Task: estimate the r2SCAN+rVV10 result for a C atom (in C4H10AlO; bonded to 3 H and Al) of the adsorbed product of the step O-H* + AlMe2(OiPr) → O-AlMe(OiPr)* + CH4 on amorphous SiO$_{2}$ bearing 4.1 OH groups per square nanometer (coverage 0.69 per nm²) (remark: one small patch, and a learned potential made the glass; the surface is metastable, as it has a lower form; the product may have lower forms).
Answer: bonded C–H distance 1.09 Å, bonded C–Al distance 1.93 Å and perpendicular height above the outermost heavy atom of the adsorbate-free substrate 2.1 Å